Calculated properties

| compound | case | functional | remark | result |
|---|---|---|---|---|
| pristine W(110) | reaction Mo(C6H6)2 → C12H11Mo* + H* (by C-H scission) at a full inhibitor layer of butanethiol (bound by BuSH → C4H9S* + ½ H2; 6.1 per nm²), cell footprint 1.48 nm² | optB88-vdW//r2SCAN+rVV10 | not checked against measurements; from a constrained structure, not a true saddle; the inhibitors move aside, over an unknown barrier | ΔE‡ (from the adsorbed state) 7.02 eV |
| bare Cu(111) | reaction C2H2N3* + H2O → triazole + OH* at a full inhibitor layer of 1,2,4-triazole (bound by triazole → C2H2N3* + ½ H2; 5.4 per nm²), 1.48 nm² cell | r2SCAN+rVV10 | this method missed its lab check on layers' densities and losses; from a constrained structure, not a true saddle; includes a rearrangement of the surface; other bonds change too | ΔE‡ (from the adsorbed state) 0.35 eV |
| TiN(111) ending in a complete oxygen layer at the would-be nitrogen sites, with every third O atom bonded to H | reaction O-H* + Hf(MeCp)2Me2 → O-Hf(MeCp)Me2* + MeCpH (Hf(MeCp)2Me2 = dimethylbis(methylcyclopentadienyl)hafnium), cell footprint 1.62 nm² | r2SCAN+rVV10 | this method missed its lab check on barriers; a higher saddle may lie on the way; an unconfirmed saddle | ΔE‡ (from the adsorbed state) 1.67 eV; TS energy relative to separated reactants 0.58 eV |
| hydroxylated ZrO2(-111) in the monoclinic phase, with 4.5 bridging OH/nm² | reaction Mo(cht)(CO)3 → Mo(cht)(CO)2* + CO (Mo(cht)(CO)3 = tricarbonyl(cycloheptatriene)molybdenum), cell footprint 1.33 nm² | optB88-vdW//r2SCAN+rVV10 | r2SCAN+rVV10 missed its lab check on barriers; a lower, reacted state exists; includes a rearrangement of the surface; the saddle may be that of another motion | ΔE‡ (from the adsorbed state) 1.88 eV |
| Cl-capped silicon (100)-(2×1) surface, one Cl on each atom of the dimers | reaction Cl* + HfCp(NMe2)3 → NMe2* + Hf(C5H5)Cl(NMe2)2 (HfCp(NMe2)3 = (cyclopentadienyl)tris(dimethylamido)hafnium), cell footprint 1.18 nm² | HSE06-D3(BJ)//r2SCAN+rVV10 | r2SCAN+rVV10 missed its lab check on barriers; a lower path may exist; an electron probably moves on adsorption | ΔE‡ (from the adsorbed state) 1.33 eV |
| w-CoO(0001) with a bridging OH density of 5.7 × 10¹⁴ cm⁻² (Co native oxide model) | reaction RuCpEt(CO)2 → Ru(C5H5)Et(CO)* + CO (RuCpEt(CO)2 = dicarbonyl(cyclopentadienyl)(ethyl)ruthenium), cell footprint 1.40 nm² | r2SCAN+rVV10 | this method missed its lab check on barriers; a higher saddle may lie on the way | ΔE‡ (from the adsorbed state) 1.75 eV; TS energy relative to separated reactants 0.88 eV |
| 4H-SiC(0001) with each outermost Si atom capped by a single OH | reaction O-H* + Hf(MeCp)2Me(OMe) → O-Hf(MeCp)2(OMe)* + CH4 (Hf(MeCp)2Me(OMe) = methoxo(methyl)bis(methylcyclopentadienyl)hafnium), cell footprint 0.98 nm² | HSE06-D3(BJ)//r2SCAN+rVV10 | r2SCAN+rVV10 missed its lab check on barriers; on the hexagonally stacked one of this polytype's two terraces; the saddle may be that of another motion | ΔE‡ (from the adsorbed state) 1.25 eV; TS energy relative to separated reactants 0.37 eV |
| pristine Ru(0001) | reaction Ni(dmap)2 → C10H23N2NiO2* + H* (by C-H scission; Ni(dmap)2 = bis(1-dimethylamino-2-propoxo)nickel), cell footprint 1.57 nm² | optB88-vdW//r2SCAN+rVV10 | r2SCAN+rVV10 missed its lab check on barriers; the adsorbed molecule has a nearly broken bond | ΔE‡ (from the adsorbed state) 0.57 eV |
| α-cristobalite SiO2(101) with a surface OCH3 density of 4.9 nm⁻² | reaction OMe* + MoCl5 → Cl* + MoCl4(OMe), cell footprint 1.63 nm² | r2SCAN+rVV10 | this method missed its lab check on barriers; an approximate top, which may be no true saddle | ΔE‡ (from the adsorbed state) 1.23 eV; TS energy relative to separated reactants 0.41 eV |
| amorphous HfO2 with 6.7 OH per nm², carrying the product of O-H* + Mo(NMe2)4 → O-Mo(NMe2)3* + HNMe2 | reaction Mo(NMe2)3* + H2 → MoH(NMe2)2* + HNMe2, 1.19 nm² cell | ωB97M-V//r2SCAN+rVV10 | not checked against measurements; one patch of a glass that a learned potential made; the precursor's own reaction is doubtful | ΔE‡ (from the adsorbed state) 0.82 eV; TS energy relative to separated reactants 0.69 eV; final-state energy with products adsorbed, relative to reactants at infinite separation -0.39 eV; energy of the separated products relative to the separated reactants 0.48 eV; desorption energy of the gaseous by-product 0.87 eV |
| bare Mo(110) | reaction C2H5S* → C2H4 + SH* at a full inhibitor layer of diethyl disulfide (bound by Et2S2 → 2 C2H5S*; 2.6 per nm²), 1.54 nm² cell | rev-vdW-DF2//r2SCAN+rVV10 | r2SCAN+rVV10 missed its lab check on layers' densities and losses; from a constrained structure, not a true saddle; the saddle may be that of another motion | Ea 0.92 eV |
| distorted bare cubic TaN(100) surface | reaction Hf(OiPr)4 → C12H27HfO4* + H* (by C-H scission, with the H going to the surface's N; Hf(OiPr)4 = tetraisopropoxohafnium), cell footprint 1.54 nm² | RPBE//r2SCAN+rVV10 | r2SCAN+rVV10 missed its lab check on barriers; a structure isn't fully relaxed; its electronic state is in doubt; the ideal slab's distortion is peculiar to this cell | ΔE‡ (from the adsorbed state) 1.48 eV; TS energy relative to separated reactants 0.91 eV |